| formula | symmetry | case | theory | remark | result |
|---|---|---|---|---|---|
| InGaNAs | P3m1 | - | DFT-LDA | - | DOS near E$_F$ (about ±0.4 eV) 0.100 states/eV per atom |
| Y2SnGe | Amm2 | 1 + 1 superlattice | vdW-DF-C09 | - | DOS near E$_F$ (about ±0.4 eV) 0.539 states/eV per atom |
| TaPt$_2$Ni | I4/mmm | - | r2SCAN+rVV10 | - | DOS near E$_F$ (about ±0.4 eV) 0.459 states/eV per atom |
| ScRh$_2$NiC | P4/mmm | - | OFR2 | - | DOS near E$_F$ (about ±0.4 eV) 0.620 states/eV per atom |
| Sc$_2$Ni$_8$ZnAu | P-4m2 | periodic 2/2 multilayer | mBEEF | - | DOS near E$_F$ (about ±0.4 eV) 0.763 states/eV per atom |
| ordered Mo$_{0.5}$W$_{0.5}$PtPd | Pmm2 | periodic 1/1 multilayer | WC | - | DOS near E$_F$ (about ±0.4 eV) 0.589 states/eV per atom |
| MnVFeSi | F-43m | periodic 1/1 multilayer | r²SCAN | not the ground state; doubtful | DOS near E$_F$ (about ±0.4 eV) 0.656 states/eV per atom; DOS spin polarization near E$_F$ -32.06 %; max. atomic spin moment m$_s$ 3.141 μB |
| Ti$_2$Ni | I4/mmm | - | DFT-LDA | - | DOS near E$_F$ (about ±0.4 eV) 0.902 states/eV per atom |